Simulation summary

We ran DFT (LDA) on monoclinic CuPdZn4 in #12 and found that its volume is 12.6 Å³ per atom. We ran DFT-r2SCAN on Ag3CuAl2 in P3m1 and found that its phonon-limited resistivity at 300 K is 10.3 μΩ cm. When rhombohedral GeO6TiZn2 in #146 is calculated with DFT-PBEsol, the static dielectric constant is 31.1. When tetragonal Ag2CdSnTe4 in #121 is calculated with DFT (LDA), the volume is 31.7 Å³ per atom. We ran DFT-HSE06 on tetragonal Cu2GaMn in #123 (remark: not the ground state; doubtful: it relaxed to a cell whose proportions differ from the given one's by over 8%) and found that its density of states within about 0.2 eV of the Fermi level is 0.312 states/eV per atom, its spin polarisation near the Fermi level is -29.52 % and its largest spin moment on one atom is 4.316 μB. We ran SevenNet-l3i5 (machine-learned potential) on rhombohedral CoZn5 in #155 and found that its formation energy is -0.06 eV per atom. When rhombohedral HNaSZn in #166 is calculated with DFT-r2SCAN, the volume is 16.5 Å³ per atom. We ran DFT-PBEsol on tetragonal AgAsCu2Se4 in #121 and found that its lowest optical phonon at the zone centre (negative if imaginary) is 27.05 cm⁻¹.